Calculated properties

compound & space group & system & functional & remark & formation energy [eV] \\
\hline
Ba3CoTa2O9 & P-3m1 & neutral Co-on-Ta antisite, 30-atom cell, from the pure elements & r2SCAN & doubtful: the cell isn't fully relaxed & 8.99 \\
monoclinic Ba$_{2}$HfSe$_{4}$ & P2$_{1}$/m & neutral selenium-site vacancy (V$_{Se}$) (site 1 of 3), vs. pure elements, 28 atoms/cell & r2SCAN & - & 4.84 \\
rhombohedral InGaAl₅P₇ & No. 160 & neutral P vacancy (V_P) (site 4 of 7), 42-atom supercell, elemental reference states & r2SCAN & - & 4.75 \\
rhombohedral SrCa$_{2}$Zn$_{2}$Ga$_{2}$ & R$\bar{3}$m & neutral zinc-site vacancy (V$_{Zn}$), vs. pure elements, 28 atoms/cell & HSE06 & doubtful: it includes the strain energy of another functional's geometry & 1.22 \\
orthorhombic Nb$_{2}$Co$_{3}$Ag & Ama2 & neutral silver-on-cobalt antisite (Ag$_{Co}$) (site 1 of 3), vs. pure elements, 36 atoms/cell & HSE06 & doubtful: it includes the strain energy of another functional's geometry & 0.68 \\
monoclinic Zr$_{2}$Sn$_{3}$Se$_{10}$ & C2/m & neutral tin-site vacancy (V$_{Sn}$) (site 2 of 2), vs. pure elements, 30 atoms/cell & revTPSS & doubtful: it includes the strain energy of another functional's geometry & 2.82 \\
monoclinic Hf$_{2}$ZrNbS$_{8}$ & Pm & neutral sulfur interstitial (S$_{i}$), vs. pure elements, 24 atoms/cell & LDA & doubtful: it includes the strain energy of another functional's geometry & 0.52 \\
rhombohedral NbWS$_{4}$ & R3m & neutral sulfur-site vacancy (V$_{S}$) (site 7 of 8), vs. pure elements, 36 atoms/cell & SevenNet-0 (machine-learned potential) & doubtful: it includes the strain energy of another functional's geometry & 2.80 \\
rhombohedral BaSrZn$_{2}$ & R3m & neutral barium-site vacancy (V$_{Ba}$), vs. pure elements, 28 atoms/cell & optPBE-vdW & doubtful: it includes the strain energy of another functional's geometry & 1.51 \\
tetragonal HfTaNbC$_{3}$ & P4mm & neutral carbon-site vacancy (V$_{C}$) (next to 4 Nb and 2 Ta), vs. pure elements, 48 atoms/cell & HSE06 & doubtful: it includes the strain energy of another functional's geometry & 0.23 \\
Sc2CoNiGa10 & P4/mmm & neutral Ga vacancy (next to 8 Ga and 4 Sc), 28-atom cell, from the pure elements & r2SCAN+SOC & - & 1.03 \\
trigonal TiMo$_{3}$S$_{2}$Te$_{6}$ & P3m1 & neutral sulfur-site vacancy (V$_{S}$) (site 1 of 2), vs. pure elements, 36 atoms/cell & PET-OMAD-S (machine-learned potential) & doubtful: it includes the strain energy of another functional's geometry & 2.72 \\
Hf3Ta2Ga3 & P-31m & neutral Ga vacancy, 48-atom cell, from the pure elements & PET-OMat-S (machine-learned potential) & - & 3.04 \\
monoclinic Mg$_{3}$Cd$_{5}$Se$_{8}$ & Pm & neutral selenium-site vacancy (V$_{Se}$) (site 4 of 6), vs. pure elements, 32 atoms/cell & PBEsol & - & 3.00 \\
tetragonal Sr$_{2}$Cu$_{4}$ZnSi$_{3}$ & P$\bar{4}$m2 & neutral copper interstitial (Cu$_{i}$), vs. pure elements, 30 atoms/cell & r2SCAN & - & 1.43 \\
orthorhombic V$_{6}$WGe & Amm2 & neutral germanium-on-vanadium antisite (Ge$_{V}$) (site 1 of 4), vs. pure elements, 32 atoms/cell & HSE06 & doubtful: it includes the strain energy of another functional's geometry & -1.50 \\
tetragonal Sc$_{9}$HfAl$_{2}$ & P4/mmm & neutral scandium-site vacancy (V$_{Sc}$) (site 4 of 4), vs. pure elements, 24 atoms/cell & PBEsol & - & 1.96 \\
tetragonal Tl$_{2}$PdBr$_{4}$ & P4/mmm & neutral thallium-on-palladium antisite (Tl$_{Pd}$), vs. pure elements, 28 atoms/cell & r2SCAN+rVV10 & - & -0.32 \\
tetragonal Ir$_{3}$CuAl$_{4}$ & P4/mmm & neutral iridium-site vacancy (V$_{Ir}$) (site 2 of 2), vs. pure elements, 32 atoms/cell & PBEsol & - & 1.72 \\
trigonal Zr$_{3}$PtCu$_{2}$Al$_{3}$ & P31m & neutral platinum-on-aluminum antisite (Pt$_{Al}$), vs. pure elements, 27 atoms/cell & PBEsol & - & 0.08 \\
Ti3Ni4As4 & I-42m & neutral He interstitial, 33-atom cell, from the pure elements & r2SCAN+rVV10 & doubtful: it includes the strain energy of another functional's geometry & 0.86 \\
Mn2Pd4InSn & R-3m & neutral In vacancy, 32-atom cell, from the pure elements & PBEsol & - & 2.49 \\
hexagonal Ca$_{3}$BPO$_{3}$ & P6$_{3}$/mmc & neutral boron-site vacancy (V$_{B}$), vs. pure elements, 48 atoms/cell & r2SCAN & - & 9.94 \\
monoclinic Gd$_{2}$SCl$_{4}$ & C2/c & neutral sulfur-on-chlorine antisite (S$_{Cl}$) (next to 2 Gd), vs. pure elements, 28 atoms/cell & r2SCAN & doubtful: it includes the strain energy of another functional's geometry & 2.75 \\
rhombohedral V$_{4}$Mo$_{3}$ & R$\bar{3}$m & neutral vanadium-site vacancy (v$_{V}$) (site 2 of 2), V-rich limit, 28-atom supercell & HSE06 & doubtful: it includes the strain energy of another functional's geometry & 3.97 \\
rhombohedral MnNiSTe & R3m & neutral tellurium-site vacancy (V$_{Te}$), vs. pure elements, 28 atoms/cell & rVV10 & - & 2.12 \\
Ag7Te3Se & Cm & neutral Ag vacancy (site 5 of 5), 33-atom cell, from the pure elements & HSE06 & doubtful: it includes the strain energy of another functional's geometry & 0.51 \\
trigonal TaWC & P$\bar{3}$m1 & neutral carbon-site vacancy (V$_{C}$) (next to 6 Ta), vs. pure elements, 48 atoms/cell & PET-MAD-S 1.6 (machine-learned potential) & - & 2.78 \\
orthorhombic Nb$_{4}$Ir$_{3}$Rh & Pmmm & neutral interstitial boron atom (B$_{i}$), vs. pure elements, 32 atoms/cell & SOGGA & doubtful: it includes the strain energy of another functional's geometry & -0.35 \\
hexagonal BaCu$_{2}$Al$_{3}$ & P6/mmm & neutral copper-on-aluminum antisite (Cu$_{Al}$), vs. pure elements, 36 atoms/cell & PET-OMat-S (machine-learned potential) & - & 0.50 \\
monoclinic HfTa$_{2}$SnSe$_{8}$ & P2/m & neutral tantalum-on-selenium antisite (Ta$_{Se}$) (next to 1 Sn and 2 Ta), vs. pure elements, 36 atoms/cell & rVV10 & - & 2.11 \\
Ga4BAs5 & R3m & neutral Ga vacancy (site 1 of 4), 40-atom cell, from the pure elements & SG4 & doubtful: it includes the strain energy of another functional's geometry & 2.49 \\